Formula	Space group	System	Theory	Remark	Result
K3Ca2F7	I4/mmm	-	MS0	-	theoretical band-gap energy 6.65 eV
rhombohedral Zn4CdSe4Te	R3m, rhombohedral	biaxial ε∥ = +1.6%, (11-20) plane	DFT (PBEsol)	-	volume per atom 24.9 Å^3/atom
CsRb5Au2C8N8	P1	-	HISS+SOC	doubtful: the cell isn't fully relaxed	enthalpy of mixing ΔH_mix from the R3c end members Cs3AuC4N4 and Rb3AuC4N4 1.127 meV/atom
hexagonal intermetallic Zr6GaAl	P-6m2, hexagonal	-	DFT (PBEsol)	-	ΔEf -0.32 eV atom⁻¹
tetragonal CaRuCuSi2 (calcium ruthenium copper silicide)	I-4m2, tetragonal	-	r2SCAN meta-GGA	-	electronic DOS in a window of about ±0.2 eV centered on the Fermi energy 0.517 states/eV per atom; isotropically averaged Drude plasma energy 4.267 eV; intraband plasma energy for polarisation parallel to the basal plane 4.532 eV; ωp ∥ c 3.679 eV; ρ × λ (directional average) 13.22 10⁻¹⁶ Ω m²; ρλ figure of merit for basal-plane transport 11.47 10⁻¹⁶ Ω m²
trigonal Hg2Cd2Se3Te	P3m1, trigonal	-	Stillinger-Weber (force field)	-	C44 19.52 GPa; VRH Poisson's ratio 0.310; vL (polycrystal) 3.319 km/s; polycrystalline shear wave velocity 1.741 km/s; Debye temperature ΘD from the average sound velocity 187.9 K
monoclinic IBr	P2_1/c, monoclinic	under 4 GPa pressure	DD-r2SCANH	-	theoretical smallest direct gap 1.755 eV
spinel CdGa2O4	Fd-3m	-	rev-vdW-DF2	-	volume per atom 11.9 Å^3/atom